First-principles data

Formula  Symmetry  Theory  Result
Zn2Mn  P6/mmm  DFT-r2SCAN  average Bader charge of Mn 0.52 e; average Bader charge of Zn -0.26 e
NiZr3Sb7  Pnma  DFT-r2SCAN  nickel electric field gradient (Vzz) 1.50 ×10²¹ V/m²; asymmetry parameter η of the Ni EFG tensor 0.75; modulus of the nickel nuclear quadrupole coupling e²Qq/h 5.86 MHz; highest pure quadrupole resonance frequency of nickel 3.19 MHz
Rb3Sr2USe6  C2/m  r²SCAN+rVV10  U-projected spin moment magnitude from a calculation with spin-orbit coupling 1.22 Bohr magnetons
RuHCl5  C2/c  r²SCAN+rVV10 shifted to the HSE06 gap  static index of refraction (electronic only) 2.33; high-frequency relative permittivity 5.44; 589 nm refractive index 2.81; optical birefringence (λ → ∞) 0.412; birefringence Δn at 589 nm 0.567; direct-transition absorption onset at α = 1 × 10⁴ cm⁻¹ 2.02 eV
Au8InSb2  P-1  DFT-r2SCAN  DOS at the Fermi level 0.31 per eV per atom
PdZr3Sc3Te2  P-62m  DFT-r2SCAN  dNN(Sc–Pd) 2.67 Å; dNN(Zr–Te) 3.00 Å
YCoSi3  Cmmm  DFT-r2SCAN  imaginary part of the interband dielectric function at 3 eV 16; imaginary part of the interband dielectric function at 5 eV 12
NiAs-type CoSb  P63/mmc  DFT-r2SCAN  mean Bader atomic volume of cobalt 12.6 Å3; mean Bader atomic volume of antimony 20.9 Å3